Crystal; Functional; Remark; Result
amorphous Hf45Ti28La27 oxide; r²SCAN; a learned potential made the glass; static dielectric constant 23.2
a-Ge₀.₃₅Te₀.₁₅S₀.₅; r²SCAN with HSE06's shift; "a learned potential made the glass; this method failed a lab check: Tauc gap, between like materials"; calculated Tauc gap 1.54 eV
a-Al₀.₉₅Ti₀.₀₅O₁.₅₂; r²SCAN with HSE06's shift; a learned potential made the glass; "calculated Tauc gap 4.37 eV; RI at 633 nm 1.712"
amorphous boron silicon oxynitride (Si/(B+Si) = 0.5, N/(N+O) = 0.22); r²SCAN with HSE06's shift; a learned potential made the glass; "calculated Tauc gap 5.61 eV; RI at 633 nm 1.569"